Computed values

orthorhombic Co2RhHf3(010) surface (space group Cmmm), 13.4-Å-thick slab; SG4; specific surface energy 2.0 J/m²
orthorhombic V2SeS (space group Pmc2_1); PET-OMat-S (machine-learned potential); compression modulus 99 GPa
orthorhombic AlGa5Co6 (space group Cmmm), neutral Ga vacancy (site 2 of 3), 36-atom host supercell, chemical potentials taken from the elemental phases; DFT-LDA (remark: doubtful: it includes the strain energy of another functional's geometry); energy of formation 2.1 eV
hexagonal MoTe2 (space group P-6m2), two-dimensional crystal, layer count 2; GLLB-SC; electron band mass 0.57 m_0
triclinic Re2SSe3 (space group P-1); MS0 (remark: doubtful: it includes the strain energy of another functional's geometry); heat of formation -0.4 eV per atom
Hf4CuZn (space group P4/mcc), (101) surface, 5.9 Å film; HSE06 hybrid DFT (remark: doubtful: it includes the strain energy of another functional's geometry); specific surface energy 1.9 J/m²
orthorhombic Cu2GeSe3 (space group Imm2), substitutional Mn impurity at the Cu site, 1 in every 10 substituted; PBEsol+DMFT; largest screened d-shell local moment in the paramagnetic phase 4.389 μB; instantaneous d-shell moment (maximum over sites) 4.441 μB
tetragonal Pd5TiZr2 (space group I4/mmm); HISS (remark: doubtful: it includes the strain energy of another functional's geometry); ΔE_mix vs. P4/mmm Ti3Pd5 and P4/mmm Zr3Pd5 6.189 meV/atom
L12 Ni3Sn (space group Pm-3m), Na substituting for Sn, 1 in 8; DFT (PBEsol) (remark: doubtful); net spin magnetisation per cell 0.823 μB
Ca4YSe5 (space group I4/m), P substituting for Se (next to 4 Ca and 2 Y), 1 in 15; HSEsol; N(E) within ~0.4 eV of E_F 0.170 states/eV per atom
tetragonal HgP2(001) surface (space group P4_32_12), 9.8-Å-thick slab; vdW-DF (remark: doubtful: it includes the strain energy of another functional's geometry); specific surface energy 0.5 J/m²
orthorhombic CuPdMgO4 (space group Imma), neutral Mg-on-Pd antisite, cell size N_atoms = 28; MS-PBEl; calculated largest energy gap near the Fermi level 0.225 eV; calculated HOMO-LUMO gap 0.000 eV
Mn3CuAl4 (space group P4/mmm), neutral Mn-on-Cu antisite, 32-atom cell, from the pure elements; PET-OMat-S (machine-learned potential); energy of formation 0.1 eV
W7Mo5 (space group Cmmm); DFT (PBEsol); N(E) within ~0.4 eV of E_F 0.563 states/eV per atom
Al3N2P (space group Cm), neutral N vacancy (site 1 of 4), 36-atom cell, from the pure elements; r²SCAN+D4 (remark: doubtful); energy of formation 4.6 eV
Sr5Pd2Sn (space group Fmmm); HISS; N(E) within ~0.4 eV of E_F 0.480 states/eV per atom
SrCaMnSe3 (space group Cmcm), I substituting for Se (6-fold site), 1 in 18; DFT (PBEsol) (remark: not the ground state); calculated largest energy gap near the Fermi level 0.471 eV; calculated HOMO-LUMO gap 0.000 eV
GdPtSi, (110) film, about 7 Å thick, with Au for the outermost Pt; DFT (PBEsol); average nearest-neighbor distance 2.565 Å; vertical distance between the top and bottom atoms 5.901 Å; nearest-neighbour distance from a substitution site to the rest of the slab 2.418 Å
monoclinic Al5InAs6 (space group Pm); TPSS; calculated bandgap 1.4 eV
Mn3VTe8, neutral vanadium-on-Mn antisite in a sheet, cell size N_atoms = 36; HISS (remark: doubtful: the moment doesn't fit the electron count, so bands are partly filled on this k-mesh); net spin magnetisation per cell 29.01 μB; highest spin moment of any atom 4.096 μB
rhombohedral GeTe, substitutional In impurity at the Ge site, 1 in every 27 substituted; DFT (PBEsol); calculated HOMO-LUMO gap 0.000 eV; calculated largest energy gap near the Fermi level 0.227 eV; vs lab value: undoped GeTe (R3m): optical gap = 0.8 eV (crystalline, approximate absorption edge, probably Burstein-shifted above the true gap)
cubic Ga2Ti6C (space group Fm-3m); optPBE-vdW; N(E) within ~0.4 eV of E_F 1.084 states/eV per atom; highest spin moment of any atom 0.232 μB
Co3Cu4Al (space group P3m1); r2SCAN meta-GGA; heat of formation 0.1 eV per atom
Ti2Pd2GaBi (space group I-42d), (110) surface, 8.6 Å film; r2SCAN meta-GGA; electron affinity χ 4.0 eV